{"compound": "BaSrW₂O₈", "space_group": "No. 82", "method": "G0W0+BSE", "E_B of the lowest-lying direct exciton [eV]": 1.974, "lowest bright exciton energy [eV]": 5.685, "n_BSE(589 nm)": 1.862}
{"compound": "Ca₂H₃F", "space_group": "No. 26", "method": "HSE06+BSE", "E_B of the lowest-lying direct exciton [eV]": 0.821, "lowest bright exciton energy [eV]": 4.371, "n_BSE(589 nm)": 2.155}
{"compound": "sodium niobate", "space_group": "No. 161", "method": "G0W0+BSE", "E_B of the lowest-lying direct exciton [eV]": 0.576, "n_BSE(589 nm)": 2.328}
{"compound": "(100)-oriented MgZnO₂ surface", "space_group": "No. 115", "system": "thickness t = 4.9 Å", "method": "HSE06+BSE", "E_B of the lowest-lying direct exciton [eV]": 1.636, "lowest bright exciton energy [eV]": 1.988}